First-principles data

Within DD-r²SCAN, a Sc–vacancy defect pair (ScGa–VGa) in wurtzite GaN (total magnetization (μB): 1 for q = -2, 0 for q = -3) (remark: such values missed their lab check) is found to have a photoluminescence linewidth at 0 K for recombination of a conduction-band electron with the defect in charge state -2 of 0.44 eV and a PL band width W(0 K) for hole capture by the -3 state of 0.39 eV. Within r²SCAN, Cu on Ge's site in diamond-cubic Ge (space group Fd-3m) (net spin 1 μB at charge 0 and 2 μB at charge -1) (remark: the spin is unsure; depends on the cell's size; such values missed their lab check) is found to have a photoluminescence linewidth at 0 K for recombination of a conduction-band electron with the defect in charge state 0 of 0.03 eV. A vacant Zn site (VZn) in wurtzite ZnO (space group P6_3mc) (total magnetization (μB): 2 for q = 0, 1 for q = -1) was studied in r²SCAN (remark: such values missed their lab check), where its photoluminescence linewidth at 0 K for recombination of a conduction-band electron with the defect in charge state 0 equals 0.29 eV. Ru on Al's site in α-Al2O3 (space group R-3c) (net spin 2 μB at charge +1 and 1 μB at charge 0) was studied in HSE06 (remark: such values missed their lab check), where its photoluminescence linewidth at 0 K for recombination of a conduction-band electron with the defect in charge state +1 equals 0.72 eV and its PL band width W(0 K) for hole capture by the 0 state equals 0.69 eV. Within r²SCAN, a vacant O site (VO) in m-HfO2 (at the O site with 3 Hf neighbors (average distance 2.08 Å), spin moment 0 μB in the +2 charge state and 1 μB in the +1 charge state) (remark: the host also self-traps holes; such values missed their lab check) is found to have a PL band width W(0 K) for hole capture by the +1 state of 0.50 eV. Within DD-r²SCAN, a vacancy–H defect pair (Va_O–H_i) in β-Ga2O3 (O site with 4 Ga ligands, mean bond length 2.01 Å, net spin moment 0 μB when the charge is +3 and 1 μB when it is +2, metastable geometry at charge +2) (remark: one charge is never the lowest (negative U); the pair isn't bound at some charges; the host also self-traps holes; such values missed their lab check) is found to have a PL band width W(0 K) for hole capture by the +2 state of 0.47 eV. Within HSE06, Sn on Ga's site next to a vacancy of O in InGaZnO4 (space group P2/m) (with its cations ordered, on the O site with 2 Ga + 2 Zn neighbours at a mean 1.99 Å, net spin 1 μB at charge +2 and 0 μB at charge +1) (remark: one charge is never the lowest (negative U); the pair isn't bound at some charges; such values missed their lab check) is found to have a photoluminescence linewidth at 0 K for recombination of a conduction-band electron with the defect in charge state +2 of 0.43 eV. Within HISS, a vacant Zr site (VZr) in monoclinic ZrO2 (total magnetization (μB): 1 for q = -3, 0 for q = -4) (remark: one charge is never the lowest (negative U); such values missed their lab check) is found to have a photoluminescence linewidth at 0 K for recombination of a conduction-band electron with the defect in charge state -3 of 0.67 eV. Within HSE06, Ca at the Al position (CaAl) in wurtzite AlN (space group P6_3mc) (total magnetization (μB): 1 for q = 0, 0 for q = -1) (remark: such values missed their lab check) is found to have a photoluminescence linewidth at 0 K for recombination of a conduction-band electron with the defect in charge state 0 of 0.55 eV. Within r²SCAN, Y at the Si position (YSi) in β-Si3N4 (total magnetic moment 1 μB for q = -2 and 0 μB for q = -3, metastable configuration at q = -2) (remark: one charge is never the lowest (negative U); such values missed their lab check) is found to have a PL band width W(0 K) for hole capture by the -3 state of 0.61 eV. Within r²SCAN, Au on Si's site next to In on Si's site in diamond cubic Si (space group Fd-3m) (net spin 1 μB at charge +1 and 2 μB at charge 0) (remark: the spin is unsure; depends on the cell's size; such values missed their lab check) is found to have a photoluminescence linewidth at 0 K for recombination of a conduction-band electron with the defect in charge state +1 of 0.06 eV and a PL band width W(0 K) for hole capture by the 0 state of 0.03 eV. Within r²SCAN, a P–H defect pair (P_Si–H_i) in 4H-SiC (space group P6_3mc) (Si_h site, net magnetic moment 1 μB at q = +1 and 0 μB at q = 0, not the lowest-energy form but a metastable one at q = 0) (remark: one charge is never the lowest (negative U); such values missed their lab check) is found to have a photoluminescence linewidth at 0 K for recombination of a conduction-band electron with the defect in charge state +1 of 0.39 eV.